First-principles data

optB88-vdW on rev-vdW-DF2 geometries gives an ordered monolayer of the phosphonic acid C12H27O3P (R-PO(OH)2 → RPO3H* + ½ H2, R = dodecyl) on bare Cu(100) substrate (5.26 molecules per nm², 2 per cell) (remark: not checked against measurements; noisy by about 0.05 eV) a work function of the uncoated surface of 4.83 eV.
rev-vdW-DF2 predicts that an ordered monolayer of the carboxylic acid C5H10O2 (R-COOH → RCOO* + ½ H2, R = butyl) on bare Mo(110) substrate (4.77 molecules per nm², 1 per cell) (remark: not checked against measurements) has a work function of the uncoated surface of 4.83 eV.
optB88-vdW on rev-vdW-DF2 geometries gives an ordered monolayer of the thiol C11H22S (R-SH → RS* + ½ H2, R = undec-10-enyl) on bare Ru(0001) substrate (3.97 molecules per nm², 1 per cell) (remark: not checked against measurements; noisy by about 0.05 eV) a work function of the uncoated surface of 5.32 eV.
optB88-vdW on rev-vdW-DF2 geometries gives an ordered monolayer of the thiol C8H18S (R-SH → RS* + ½ H2, R = octyl) on clean (100) facet of TiN (3.2 molecules per nm², 2 per cell) (remark: not checked against measurements; noisy by about 0.05 eV) a work function of the uncoated surface of 3.19 eV.
BEEF-vdW on rev-vdW-DF2 geometries predicts that an ordered monolayer of the phosphonic acid C8H19O3P (R-PO(OH)2 → RPO3H* + ½ H2, R = octyl) on bare Ir(111) (5.24 molecules per nm², 1 per cell) (remark: not checked against measurements) has a work function of the uncoated surface of 5.72 eV.
BEEF-vdW on rev-vdW-DF2 geometries predicts that an ordered monolayer of the thiol C12H10S (R-SH → RS* + ½ H2, R = biphenyl-4-yl) on bare Au(111) substrate (4.58 molecules per nm², 2 per cell) (remark: not checked against measurements; without the herringbone reconstruction) has a work function of the uncoated surface of 5.37 eV.
optB88-vdW on rev-vdW-DF2 geometries predicts that an ordered monolayer of the amine C12H27N (R-NH2 → RNH2*, R = dodecyl) on bare Co(0001) substrate (3.81 molecules per nm², 1 per cell) (remark: not checked against measurements; noisy by about 0.05 eV) has a work function of the uncoated surface of 5.23 eV.
r2SCAN+rVV10 on rev-vdW-DF2 geometries gives an ordered monolayer of the thiol C10H5F17S (R-SH → RS* + ½ H2, R = 1H,1H,2H,2H-perfluorodecyl) on bare Ag(111) substrate (2.32 molecules per nm², 1 per cell) (remark: not checked against measurements) a work function of the uncoated surface of 4.52 eV.